interstitial H near the interface of pseudomorphic In0.5Ga0.5As on InP(001) (1.1 Å into the InP from interface 1, bonded to 1 P at charge +1, bonded to 2 In at charge -1) was studied in TASK (remark: one site in one model; shallow levels aren't counted; its depth differs with its charge), where its equilibrium trap charge state with the Fermi level at Ev of In0.5Ga0.5As equals 1 e and its most stable defect charge when the Fermi energy is at the bottom of the In0.5Ga0.5As conduction band equals -1 e.